Calculated properties

## hydroxylated bixbyite In2O3(111) (3.4 bridging OH nm⁻²), reaction OH* + AcOH → OAc* + H2O (surface group's replacement), surface supercell of 1.78 nm²
ωB97M-V//r2SCAN+rVV10 results
remark: not checked against measurements; no saddle was found; the barrier from the intact adsorbed state is unknown; the product isn't quite the equation's
overall energy barrier including desorption (largest rise from any state to a later one): 0.75 eV

## palladium (111) surface, bare before adsorption, with 15.3 × 10¹⁴ F atoms/cm² adsorbed, reaction HF(g) → F(surface) + 1/2 H2(g), cell area 0.79 nm²
r2SCAN+rVV10 results
remark: this method missed its lab check; a rebuilt layer, which a real surface needn't reach; its electronic state is in doubt; r2SCAN+rVV10's magnetism here may be an artefact
integral reaction energy at this coverage, averaged from zero coverage: 0.58 eV

## wurtzite GaN (P63mc), Mn on Ga's site next to Sc on Ga's site, charge +1, spin 3/2, about Cs symmetry, nucleus: Ga with 4 N at 1.93 to 1.98 Å, 3.25 Å from the atom with the most spin, mean of 2 alike
PBEsol on HSE06 geometries results
remark: the isotropic part lacks core polarization
Fermi contact term for ⁶⁹Ga: 14.3 MHz
⁶⁹Ga anisotropic hyperfine parameter b (A∥ = a + 2b): 0.81 MHz

## surface step SiCl3OCH(CH2N(CH3)2)(CH3)* → dmap* + SiCl3* on the Ni/Si-terminated NiSi(010) surface (axes b < a < c), dmap: 1-dimethylamino-2-propoxide
harmonic transition-state theory on rev-vdW-DF2 results
remark: this method missed its lab check on barriers; the surface itself rearranges; it probably has a faster way to split; only an estimate, as no saddle converged
log10(k1/s⁻¹), forward step, T = 200 °C: 3.3
log10(k1/s⁻¹), forward step, T = 300 °C: 4.8
log10(k1/s⁻¹), forward step, T = 400 °C: 5.9
log10 of the backward rate constant in site⁻¹ s⁻¹ at 300 °C and unit coverages: -3.1
log10 of the reactive sticking coefficient at 300 °C: -2.2

## clean TaC(100) surface with an adsorbed In_6 cluster, putative global minimum, unreacted with the surface
DFT (PBEsol) results
remark: the same calculation in r2SCAN+rVV10 missed its lab check; a larger cell may hold a lower, longer shape
cluster binding energy per atom vs. separated adatoms on the surface (positive = bound): 0.34 eV
dissociation energy for loss of one atom as an isolated adatom: 0.36 eV
per-atom atomization energy of the supported cluster, to free atoms and the bare surface: 2.83 eV
energy cost of dividing into two surface-bound clusters with 4 and 2 atoms: 0.07 eV
energy cost of dividing into two surface-bound clusters with 3 and 3 atoms: 0.35 eV

## amorphous In-Ga-Zn oxide (In:Ga:Zn = 1:3:2), O atom (bonded to 2 Ga and 1 Zn; 3.81 Å from the defect) (the higher in coupling of 2 such) at an O vacancy with one H 3.8 Å away (charge -1; as H on metal; the missing O was bonded to 3 Ga; the metals nearest to the vacant site are Ga at 1.4 Å, In at 2.1 Å, Zn at 2.4 Å, Ga at 3.3 Å and Ga at 3.4 Å)
HSE06 on r2SCAN geometries results
remark: such values missed their lab check; a learned potential made the glass; metals trap two of the electrons, and in HSE06 such forms are almost never as stable as charge +1
nuclear quadrupole coupling constant C_Q of ¹⁷O: 5.74 MHz

## luzonite Ga3AlAs4 (P-43m), Na on Ga's site, an ordered alloy
DD-RSH-CAM results
zero-phonon line for electron capture in charge state -1: 1.17 eV
lattice relaxation energy for electron capture by the -1 charge state: 0.21 eV
average vibrational quantum for electron capture by a centre of charge -1: 22 meV
HR factor S, lower limit (e⁻ capture, charge state -1): 9.3
classical electron capture barrier ΔEb (initial charge -1): 1.11 eV
PL band maximum ħω_max for radiative capture of a CBM electron in charge state -1: 0.96 eV

## a-In–Ga–Zn–O with cation ratio In:Ga:Zn = 3:2:1, O atom (bonded to 2 In, 1 Ga and 1 Zn; 3.51 Å from the defect) at an O vacancy holding one H (charge -1; as H on metal; the missing O was bonded to 1 In and 2 Ga; nearest metals Ga at 1.8 Å, In at 2.4 Å, Ga at 2.8 Å, In at 3.4 Å and Ga at 3.5 Å)
DFT (r2SCAN) results
remark: such values missed their lab check; a learned potential made the glass; it may ionize in a larger cell; metals trap two of the electrons, and in HSE06 such forms are almost never as stable as charge +1
nuclear quadrupole coupling constant C_Q of ¹⁷O: 2.42 MHz
quadrupolar asymmetry: 0.82

## monoclinic ZrO2 (P21/c), Cr(Zr) center, charge +1, spin 1/2, about C1 symmetry, nucleus: Zr with 7 O at 2.06 to 2.31 Å, 3.33 Å from the atom with the most spin
PBEsol on HSE06 geometries results
atomic spin population (Voronoi partitioning): 0.005 electrons

## ordered Mg0.75Cd0.25Te (P-43m), Mo(i) center, atomically ordered alloy
DD-RSH-CAM results
Mo–Te nearest-neighbour bond length for charge +3: 2.95 Å
Mo–Te nearest-neighbour bond length for charge +2: 2.96 Å
Mo–Te nearest-neighbour bond length for charge +1: 2.86 Å
Mo–Cd nearest-neighbour bond length for charge 0: 2.73 Å

## initially bare rutile GeO2(110), after replacing 0.9 O per nm² by 2 Br each, 1.07 nm² cell
r2SCAN+rVV10 results
remark: sensitive to the slab's thickness
pre-modification mean Bader charge of surface Ge that becomes bonded to 1 added Br: 2.54 e
mean atoms-in-molecules (AIM) Bader charge after the modification for surface Ge having 1 added Br in its coordination shell: 2.42 e
average initial length of the Ge–O back bonds left unbroken by the modification, for surface Ge atoms that bond to 1 added Br: 1.907 Å
mean bond distance from surface Ge carrying 1 added Br to its back-bonded O neighbours, intact bonds, after modification: 1.909 Å

## aqueous-phase attack of H2O on the oxide of SiGe (modeled by the Ge(OH)3-OSiH3 cluster) with rupture of the Ge–O bond, +4 explicit H2O, pure H2O, associative
ωB97M-V/SMD//B3LYP-D4 results
remark: this method missed its lab check; in ωB97M-V/SMD it lies below a neighboring minimum, so is no barrier from that side
Gibbs free energy change at 25 °C from the separated reactants to transition state 1 (Ge-O bond-forming step): 29.9 kJ mol⁻¹
Gibbs free energy change from the isolated reactants to the second transition state (involving 2 H transfers) at 25 °C: 52.8 kJ mol⁻¹
G(TS3, H transfer) − G(isolated reactants) at 25 °C: 50.0 kJ mol⁻¹
ΔG‡ of TS4 (Ge–O bond scission) measured from the separated reactants at 25 °C: 38.3 kJ mol⁻¹

## Si(100)-(2×1):H (one H per dimer atom), reaction Si-H* + Ta(NMe2)5 → Si-NMe2* + TaH(NMe2)4 (ligand's swap with surface hydrogen), simulation cell of area 1.18 nm²
r2SCAN+rVV10 results
ZPE(TS) − ZPE(adsorbed reactants): 0.02 eV
ZPE contribution to the barrier height measured from the separated reactants: 0.02 eV
ΔZPE of adsorption prior to reaction: 0.00 eV
zero-point energy correction to the reaction energy (separated reactants to separated products): 0.01 eV

## polar Pca2₁ phase of Hf0.5Zr0.5O2 with 6.25 cat.% Sr and compensating vacancies on 3.12% of O sites, Hf15Zr15Sr2O62 SQS supercell, one configuration, matched to the polar phase's (111) plane at 0% biaxial strain, own lowest-energy orientation
r2SCAN+rVV10 results
effective coordination number of Sr: 6.2
average bond length of Sr: 2.452 Å
effective coordination number of Hf: 6.6
average bond length of Hf: 2.126 Å
effective coordination number of Zr: 6.4
average bond length of Zr: 2.138 Å

## slab model of the monoclinic HfO2 (-111) surface (P21/c, free-standing, 6 cation layers), 2 substitutional La (Hf site, second cation layer) and 1 V_O per 44 Å² supercell, clean slab
PBEsol on r2SCAN+rVV10 geometries results
remark: not checked against measurements; includes a move of the O vacancy to the surface
E_sol (from h-La2O3, releasing m-HfO2): 0.661 eV per La
dopant-induced shift in the vacuum-level step ΔE_vac (dopant side minus far side): -0.02 eV

## amorphous InZnO_x (In/Zn = 1/2), O atom (bonded to 3 In; 3.57 Å from the defect) at an O vacancy (charge +2; the missing O was bonded to 3 In and 1 Zn; nearest metals In at 2.2 Å, Zn at 2.2 Å, In at 2.5 Å, In at 2.5 Å and Zn at 3.2 Å)
HSE06 on r2SCAN geometries results
remark: such values missed their lab check; a learned potential made the glass; includes a lasting rearrangement of the glass
nuclear quadrupole coupling constant C_Q of ¹⁷O: 5.20 MHz

## tungsten substituting for silicon at the (211) twin boundary in C11b MoSi2, solute concentration at the boundary of 1 atom/0.85 nm²
DFT (PBEsol) results
remark: not checked against measurements
segregation energy at the most stable site, relative to a substitutional site in bulk MoSi2 (negative = favorable segregation): -2.83 eV

## RhCp(CO)2 adsorbed on Rh(211) precovered with 7.3 CO per nm², A = 1.78 nm²
RPBE//rev-vdW-DF2 results
remark: the same calculation in rev-vdW-DF2 missed its lab check on clean surfaces; a bond is so stretched that an adsorbate may be little more than its pieces; it may split as it lands
ΔΔE_ads vs. clean surface (positive = weaker binding): 2.40 eV

## V_N+O near the SiO2-on-Si3N4 interface, 0.7 Å from interface 1 on the amorphous Si3N4 side
DFT (r2SCAN) results
remark: one site in one model; the defect moves or rebonds away from this site; not checked against measurements
energy gain on capture of a free O atom (positive if bound) without change of the charge state +1: 8.12 eV
binding energy Eb referenced to an isolated O atom, positive for a bound state, for the Fermi level at the valence band maximum of amorphous Si3N4: 8.12 eV
detachment energy of oxygen as a free atom when the Fermi level lies at midgap of amorphous Si3N4: 8.12 eV

## amorphous SrTiO3, reaction Sr-O + H2 → Sr-H + H-O of one molecule with one Sr-O bond, at one 2.54 Å bond picked for a low transition state, with the attacked Sr bonded to 7 O, and the leaving O to 1 Ti and 3 Sr at angles of 100°, 104° and 146° to the bond, in the product
r2SCAN+rVV10 results
remark: a learned potential made the glass; other bonds change too; reducing the cations instead may be far more favourable; the attacked bond doesn't fully break
net atomic charge on the attacked Sr (Bader): 1.62 e
Bader charge of the leaving oxygen: -1.32 e
QTAIM charge of the molecule's attacking H atom: -0.64 e
Bader charge q(H) of the transferred atom: 0.54 e

## SiO2 on (11-20) 4H-SiC, O atom (bonded to 3 Si at 1.71 to 1.87 Å; 2.3 Å from the defect's centre; 0.5 Å into the 4H-SiC from the interface) at a Si vacancy (charge +1; spin moment 1 μB; 2.2 Å into the 4H-SiC from the interface) in a stack
PBEsol ΔSCF on HSE06 geometries results
remark: atoms' shifts narrowly missed their lab check; one small model of the interface; includes a wider rearrangement of the stack; atoms move off their sites
initial-state O 1s binding energy shift relative to the same atom in the defect-free structure: 2.25 eV
final-state component of the O 1s CLS vs. the same atom in the defect-free cell: -0.39 eV

## breaking of the Si-O bond in a cluster model of SiO2, SiF3-OSi(OH)F2, by HF with H3O⁺ participation in the aqueous phase, associative mechanism, 3 additional explicit waters, preformed etchant complex at 1 mol/L
r2SCAN-D4/SMD//B3LYP-D4 results
remark: this method missed its lab check
ΔG‡ of TS4 (Si–O bond scission) measured from the separated reactants at 25 °C: 35.3 kJ mol⁻¹

## HfZrO4 (P21), Be on Zr's site, an ordered alloy
DD-RSH-CAM results
Be–O nearest-neighbour bond length for charge +3: 1.62 Å
off-center distance of the Be dopant, charge state +3: 0.91 Å
Be–O nearest-neighbour bond length for charge +2: 1.65 Å
off-center distance of the Be dopant, charge state +2: 0.68 Å
Be–O nearest-neighbour bond length for charge -2: 1.55 Å
off-center distance of the Be dopant, charge state -2: 1.07 Å

## β-Ga2O3, C(O)–Ge(Ga) center, charge: 0 e, spin: 1/2, sites: Ga (CN = 4, mean d(Ga–O) = 1.84 Å) and O (CN = 3, mean d(O–Ga) = 1.87 Å), approx. symmetry: C1
hybrid DFT (HSE06) results
net spin magnetization summed over all C sites: 0.81 electrons
net spin magnetization summed over all Ga sites: 0.01 electrons
net spin magnetization summed over all Ge sites: 0.02 electrons
net spin magnetization summed over all O sites: 0.16 electrons

## Ge, S(Ge) center, [defect] = 1×10²⁰ cm⁻³, q = +2, ignoring scattering from mobile carriers
r2SCAN + T-matrix and Boltzmann transport results
remark: this method missed its lab check on dopants that give free carriers
suppression of the phonon thermal conductivity at room temperature: 24 %
thermal resistivity increment ΔW (300 K): 5.3 m K/kW

## Os (P63/mmc), Ga diffusion by exchange with a vacancy, Os-site substitutional–vacancy pair, vacancy also on the Os site
optB86b-vdW on r2SCAN geometries results
remark: not checked against measurements
migration energy in the (001) plane: 2.95 eV
upper bound on the barrier to 3D long-range migration, Em: 3.03 eV
highest saddle-point energy for solute jumps, relative to the most stable solute–vacancy pair: 0.55 eV
solute–vacancy binding energy (positive = attractive): 0.53 eV

## aqueous cleavage of the Si-O bond of Si(OSiH3)2(O⁻)-OSiH3 (a cluster model of SiO2 in an alkali) by acid hydrolysis with H3O⁺, 3 additional explicit H₂O, etchant at 1 mol L⁻¹, associative reaction path
LC-ωPBE-D3(BJ)/SMD//B3LYP-D4 results
remark: this method missed its lab check; in ωB97M-V/SMD it lies below a neighboring minimum, so is no barrier from that side
Gibbs free energy change at 25 °C from the separated reactants to transition state 1 (Si-O bond-forming step): -11.1 kJ mol⁻¹
Gibbs energy ΔG of transition state 2 (transfer of hydrogen) relative to the infinitely separated reactants at 25 °C: 4.3 kJ mol⁻¹
G(TS3, H transfer) − G(isolated reactants) at 25 °C: 4.7 kJ mol⁻¹

## α-cristobalite SiO2(101) with a single-silanol surface concentration of 4.9 × 10¹⁴ cm⁻², reaction O-SiH2(OH)* + H2O → O-SiH(OH)2* + H2 (co-reactant's ligand exchange; following O-H* + SiH2(NEt2)2 → O-SiH2(NEt2)* + HNEt2 and then O-SiH2(NEt2)* + H2O → O-SiH2(OH)* + HNEt2; the grafted Si is bonded to one O of the surface), simulation cell of area 1.63 nm²
transition-state theory on r2SCAN+rVV10 results
remark: this method missed its lab check on barriers; a higher saddle may lie on the way
log10(r/s⁻¹) per free site from the gas at 1 Torr and 100 °C: -7.0
log10(r/s⁻¹) per free site from the gas at 1 Torr and 200 °C: -5.5
log10(r/s⁻¹) per free site from the gas at 1 Torr and 300 °C: -4.5
log10(r/s⁻¹) per free site from the gas at 1 Torr and 400 °C: -3.8
log10 of the rate constant (s⁻¹) for reaction from the adsorbed state at 100 °C: -5.6
log10 of the rate constant (s⁻¹) for reaction from the adsorbed state at 200 °C: -2.1

## 4H-SiC, B(Si)–Cl(C) center, 4H polytype, charge -1, spin 1/2, on the hexagonal site of C and the quasi-cubic site of Si, about C1 symmetry, nucleus: Cl with 2 Si at 2.14 to 2.44 Å and 1 B at 2.31 Å, part of the defect, 2.44 Å from the atom with the most spin
hybrid DFT (HSE06) results
quadrupolar coupling constant CQ of chlorine-35: -21.6 MHz
η_EFG: 0.48
atomic spin population (Voronoi partitioning): 0.019 electrons
s-orbital spin population in the atom's PAW sphere: 0.005 electrons
Np↑ − Np↓ in the atom's PAW sphere: 0.011 electrons
d contribution to the site's PAW-sphere spin magnetisation: 0.001 electrons

## Nb4N3 (I4/mmm), H migration by the interstitial mechanism, no tunneling, in the fastest direction, within the (001) plane, under 1 bar of H2, as if the solution stayed dilute and no compound formed
RPBE + harmonic transition-state theory on rescaled r2SCAN geometries and vibrations results
remark: not checked against measurements; a lower path may have been missed
log10 permeability in atoms/(m·s) at 800 °C: 6.4

## a-Si3N4 with 4.3 NH2/nm² and 4.3 NH/nm², etch step (*N)2SiF2 + HCl(g) → (*N)SiClF2 + *NH (HCl breaking the Si-N back bond; once the site has reacted with 1 HF), 1.16 nm² slab cell, reaction at the Si with starting bonds of 1.59 and 1.60 Å to F and 1.71 and 1.73 Å to N, of which the 1.71 Å one is cleaved
HSE06-D3(BJ)//r2SCAN+rVV10 results
remark: one patch of a glass that a learned potential made; one site of one small amorphous model; the surface is metastable, as it has a lower form
computed band gap of the thin slab before the reaction step, including surface states: 4.60 eV
vacuum-aligned HOMO level of the starting slab: -5.65 eV
energy of the lowest unoccupied state of the initial slab, referenced to vacuum: -1.05 eV

## short-circuited metal-insulator-metal stack (metal: Mo(110), insulator: wurtzite Al0.67Sc0.33N(0001)), 8 cation planes thick, ordered alloy with zigzag chains of the rarer cation, bcc Mo strained to fit the film, abrupt single-domain model, with 1/3 N removed and 1/3 O added for each outermost cation at its top interface, polarized away from the top interface
LDA on r2SCAN+rVV10 geometries results
remark: the same calculation in HSE06 missed its lab check
n-type SBH (polarization away from the interface): 0.79 eV
n-type Schottky barrier with polarisation pointing towards the interface: 1.12 eV
depth of the valence-band maximum below the electrode Fermi level (P away from the interface): 2.04 eV
hole Schottky barrier height with polarization pointing toward the interface: 1.71 eV